According to r2SCAN+U, the (101̄1) surface plane of trigonal BaMgNiF₆ (barium magnesium nickel fluoride) (#163) (terminated by F over Ba, from the bulk band edges) has an electron affinity of 1.4 eV.
At the r2SCAN with HSE06 band edges level, S on the Si site in tetragonal Ag₂BeSiS₄ (#82) shows a zero phonon line (electron capture at charge 0) of 1.85 eV, a relaxation energy (electron capture at charge 0) of 0.86 eV, an emission peak if radiative (electron capture at charge 0) of 0.99 eV and an emission width at 300 K (electron capture at charge 0) of 0.52 eV.
At the r2SCAN with HSE06 band edges level, a Zn self-interstitial in orthorhombic Mg₃ZnO₄ (magnesium zinc oxide) (#47) (remark: further charges may be stable) shows a zero phonon line (hole capture at charge +1) of 4.01 eV, a relaxation energy (hole capture at charge +1) of 1.18 eV, a mean phonon energy (hole capture at charge +1) of 67 meV, a lower bound on the Huang Rhys factor (hole capture at charge +1) of 17.7, a classical barrier to nonradiative capture (hole capture at charge +1) of 1.69 eV and an emission peak if radiative (hole capture at charge +1) of 2.83 eV.
At the r²SCAN level, a single vanadium impurity atom in tetragonal SrCo₂Ge₂ (strontium cobalt germanide) (#139) (remark: it replaces Co) shows a heat of solution at saturation of 1.01 eV, a change of volume of 5.6 Å³ per solute atom and a solute moment of 1.8 μB.